Simulation summary

[r²SCAN] Al2NiCo(110) [P4/mmm, no. 123], film 4.0 angstroms in thickness (remark: doubtful): DOS within ~0.2 eV of EF = 0.695 states/eV per atom
[r²SCAN] TiN (titanium nitride), (001) face, film 4.2 angstroms in thickness: DOS within ~0.2 eV of EF = 0.545 states/eV per atom
[GGA-PBE] Cu3Li [I4/mmm, no. 139]: DOS within ~0.2 eV of EF = 0.309 states/eV per atom, average vF = 8.903 10⁵ m/s
[GGA-PBEsol] Zr3CN [R-3], (0001) surface, 21.1 Å film: DOS within ~0.2 eV of EF = 0.695 states/eV per atom
[RPBE] Ni2GeSi(110) [Pmm2, no. 25], film 6.9 angstroms in thickness: DOS within ~0.2 eV of EF = 0.374 states/eV per atom
[GGA-PBEsol] IrRu(11-20) [P-6m2, no. 187], film 5.5 angstroms in thickness: DOS within ~0.2 eV of EF = 1.622 states/eV per atom
[GGA-PBE] MoCrCN(11-20) [P3m1, no. 156], film 4.2 angstroms in thickness (remark: doubtful): DOS within ~0.2 eV of EF = 0.622 states/eV per atom
[GGA-PBEsol] Si2GeSn [P3m1, no. 156] (remark: doubtful): DOS within ~0.2 eV of EF = 0.066 states/eV per atom
[GGA-PBE] Pd2LaSi2(100) [I4/mmm, no. 139], film 6.5 angstroms in thickness: DOS within ~0.2 eV of EF = 0.912 states/eV per atom
[GGA-PBEsol] L12 ZnPt3(111) [Pm-3m, no. 221], film 8.9 angstroms in thickness: DOS within ~0.2 eV of EF = 0.958 states/eV per atom
[LDA] LaCeTeI2 [R3m, no. 160]: DOS within ~0.2 eV of EF = 1.974 states/eV per atom, spin polarisation near the Fermi level = 72.62 %, maximum local spin moment = 0.999 μB
[BLYP] CoFe4(110) [I4/m, no. 87], film 13.5 angstroms in thickness: DOS within ~0.2 eV of EF = 0.691 states/eV per atom, spin polarisation near the Fermi level = -43.31 %, maximum local spin moment = 3.062 μB